Ba3Au2O6 (Pmmm) by r2SCAN → crystallographic density Dx 7.47 g/cm³, cohesive energy per atom 4.56 eV per atom
NaOH (Cm) by r2SCAN → formation energy from the elements -1.4 eV per atom [measured: NaOH (rhombic, Cmcm): formation enthalpy = -425 kJ/mol (298 K)]